Calculated properties

[TM] TiTaCo4Ag2 (P-4m2): magnetic moment = 0.10 μB per atom
[LDA] CoGaAl2 (Cmcm) (remark: doubtful: it includes the strain energy of another functional's geometry): formation energy = -0.34 eV per atom